First-principles data

r2SCAN+rVV10 predicts that Nb₄AlC₃ MAX phase has a bulk modulus K of 230 GPa.